First-principles data

| Formula | Symmetry | Case | Method | Remark | Result |
|---|---|---|---|---|---|
| SO3 | P21/c | Si substituting for S, 1 in 8 | r2SCAN+rVV10 | - | net spin moment of the cell 2 μB; largest spin moment on one atom 0.694 μB |
| Ba2LaRuO6 | No. 148 | Ta_{Ba}, 1 in 6 | B3LYP | - | net spin moment of the cell 6 μB; largest spin moment on one atom 1.596 μB |
| InGaAlSb3 | P3m1 | neutral In vacancy (site 2 of 2), 36-atom cell | r2SCAN+D3(BJ)-ATM | doubtful: the moment doesn't fit the electron count, so bands are partly filled on this k-mesh | net spin moment of the cell 0.778 μB; largest spin moment on one atom 0.139 μB |
| hexagonal Hf$_{2}$Co$_{12}$Si$_{7}$ | P$\bar{6}$, #174 | neutral Co vacancy (11-fold site), 42 atoms per supercell | r2SCAN+rVV10 | doubtful: the moment doesn't fit the electron count, so bands are partly filled on this k-mesh | net spin moment of the cell 9.954 μB; largest spin moment on one atom 1.358 μB |
| rhombohedral TlTaF$_{6}$ | R$\bar{3}$m, #166 | neutral F vacancy, 24 atoms per supercell | PBEsol | - | net spin moment of the cell 0.999 μB; largest spin moment on one atom 0.454 μB |
| rhombohedral barium metatitanate | - | Cr substitutional on Ti, x_Cr = 25% | SCAN+rVV10 | - | net spin moment of the cell 2 μB; largest spin moment on one atom 1.903 μB |
| Al2PAs | R3m | neutral Al-on-P antisite (site 2 of 4), 48-atom cell | PBEsol | doubtful: the moment doesn't fit the electron count, so bands are partly filled on this k-mesh | net spin moment of the cell 1.75 μB; largest spin moment on one atom 0.141 μB |
| rhombohedral Cd$_{9}$SnSe$_{8}$ | R3m, #160 | large pair separation | PBE0-1/3 | - | net spin moment of the cell 4 μB; largest spin moment on one atom 0.477 μB |
| orthorhombic ditantalum pentoxide (Ta$_{2}$O$_{5}$) | Cmmm, #65 | Ru substitutional on Ta, 1 of 8 replaced | PBEsol | - | net spin moment of the cell 3 μB |
| CsRb2MgBr5 | Immm | Ca substituting for Rb, 1 in 8 | PBEsol | doubtful | net spin moment of the cell 0.250 μB; largest spin moment on one atom 0.035 μB |
| tetragonal ScAl$_{5}$N$_{6}$ | P$\bar{4}$m2, #115 | neutral N vacancy (site 2 of 3), 48 atoms per supercell | vdW-DF-C09 | doubtful | net spin moment of the cell 0.412 μB; largest spin moment on one atom 0.044 μB |
| alpha-NiMoO4 | C2/m | W substituting for Mo (site 1 of 2), 25% W | r2SCAN | - | net spin moment of the cell 8 μB; largest spin moment on one atom 1.667 μB |
| monoclinic YScTi$_{2}$O$_{7}$ | C2, #5 | N substitutional on O (site 3 of 4), x_N = 14.3% | PBEsol+SOC | - | net spin moment of the cell 1 μB; largest spin moment on one atom 0.515 μB; largest orbital moment on one atom, in size 0.001 μB |
| MnB2TiO6 | R-3 | Al substituting for B, 12.5% Al | PBEsol | - | net spin moment of the cell 20 μB; largest spin moment on one atom 4.177 μB |
| cubic zinc monoselenide | - | Ir substitutional on Zn, 1 of 16 replaced | PBEsol | - | net spin moment of the cell 3 μB; largest spin moment on one atom 1.358 μB |
| tetragonal Cs$_{3}$RbBr$_{4}$ | I4/mmm, #139 | neutral Br interstitial, 32 atoms per supercell | r2SCAN | - | net spin moment of the cell 1 μB; largest spin moment on one atom 0.469 μB |